DFT results

[PBEsol] Co substituting for Ni at the Σ9 (221)[1-10] symmetric tilt grain boundary in CsCl-type NiAl, 1.35 solute atoms per nm² (remark: not checked against measurements; a lower structure may exist; the solute's site lies off the boundary plane): segregation energy from the same sort of site in bulk NiAl (negative if bound) (most stable site) = 0.07 eV